Computed values

CH2OH adsorbed on Cl-precovered Mo(321) with 7.2 Cl atoms per nm², 1.11 nm² cell; rev-vdW-DF2; shortest C-Mo distance (adsorbate C, surface Mo) 2.31 Å; shortest O-Mo distance (adsorbate O, surface Mo) 2.25 Å; C-H bond length of the adsorbed species 1.10 Å; C-O bond length of the adsorbed species 1.46 Å; O-H bond length of the adsorbed species 0.98 Å